Simulation summary

| crystal | space group | case | functional | remark | result |
|---|---|---|---|---|---|
| NiCu<sub>4</sub>La | Cmmm | - | PBE | - | DOS near E<sub>F</sub> (about ±0.4 eV) 0.533 states/eV per atom |
| WTaSi<sub>4</sub> | C2/m | niobium replacing tungsten, x_Nb = 25% | PBEsol | - | DOS near E<sub>F</sub> (about ±0.4 eV) 0.249 states/eV per atom |
| NiPtTe<sub>2</sub> | P-3m1 | neutral platinum-on-nickel antisite, 36-site supercell | PBEsol | - | DOS near E<sub>F</sub> (about ±0.4 eV) 0.638 states/eV per atom |
| alpha-nickel(II) sulfide | - | (11-20) facet, thickness t = 6.8 Å | r²SCAN | - | DOS near E<sub>F</sub> (about ±0.4 eV) 0.897 states/eV per atom |
| MgZn2-type Ru<sub>2</sub>Zr | - | - | PBEsol | - | DOS near E<sub>F</sub> (about ±0.4 eV) 1.006 states/eV per atom |
| BiAs | C2/m | - | PBE | - | DOS near E<sub>F</sub> (about ±0.4 eV) 0.229 states/eV per atom |
| tin monoxide (SnO) | - | indium replacing tin in a sheet, x_In = 12.5% | PBE+D3(BJ) | doubtful | DOS near E<sub>F</sub> (about ±0.4 eV) 0.184 states/eV per atom |
| AlB2-type VB2 | P6/mmm | neutral N interstitial, 24-atom cell | PBEsol | - | DOS near E<sub>F</sub> (about ±0.4 eV) 0.394 states/eV per atom |
| V2TaTiC4 | P2/c | Cr substituting for V (site 2 of 2), 25% Cr | LDA | - | DOS near E<sub>F</sub> (about ±0.4 eV) 0.469 states/eV per atom; total magnetic moment per cell 0.001 μ_B; highest spin moment of any atom 0.001 μ_B |
| Ti3Co2PdGe3 | Amm2 | - | PBEsol | - | DOS near E<sub>F</sub> (about ±0.4 eV) 0.813 states/eV per atom; degree of spin polarisation around E<sub>F</sub> -0.47 %; highest spin moment of any atom 0.221 μ_B; energy of mixing ΔE<sub>mix</sub> (reference states: TiPdGe and TiCoGe, both in space group P31m) 13.81 meV/atom |
| Mo<sub>3</sub>NbS<sub>8</sub> | P-6m2 | neutral molybdenum vacancy (site 1 of 2), 36-site supercell | LDA | doubtful | DOS near E<sub>F</sub> (about ±0.4 eV) 0.414 states/eV per atom |
| W<sub>2</sub>TaN<sub>3</sub> | Amm2 | carbon replacing nitrogen (next to 6 W), with 16.7% carbon, at -1.5% equibiaxial strain parallel to the (100) plane ({0001} in the hexagonal setting) | TPSS | - | DOS near E<sub>F</sub> (about ±0.4 eV) 0.340 states/eV per atom |